low-density amorphous InGaZnO₄ (4.75 g/cm³), O atom (bonded to 1 In, 1 Ga and 1 Zn; 3.56 Å from the defect) at interstitial H (charge +1; as a hydroxyl; nearest metals In at 2.7 Å, In at 2.8 Å, Zn at 2.9 Å, In at 3.2 Å and In at 3.6 Å) by HSE06 on r2SCAN geometries (remark: such values missed their lab check; a learned potential made the glass; includes a lasting rearrangement of the glass) -> ¹⁷O C_Q 5.42 MHz